Computed values

crystal, system, theory, remark, core-electron binding energy shift ΔCEBE of O 1s from the O mean in the defect-free film [eV]
amorphous InGaZnO4 of low density (5.53 g/cm³), "O atom (of a hydroxyl; neighbours Ga at 1.95 Å (which has 4 O), Zn at 1.98 Å (4 O); H at 1.002 Å; 1.0 Å from the defect) at interstitial H (charge +1; as a hydroxyl; nearest metals Ga at 2.3 Å, Zn at 2.3 Å, Zn at 2.7 Å, Ga at 2.8 Å and In at 3.0 Å)", r2SCAN ΔSCF, "a learned potential made the glass; without the cell's charged background, about 0.2 eV higher per unit of positive charge", 1.26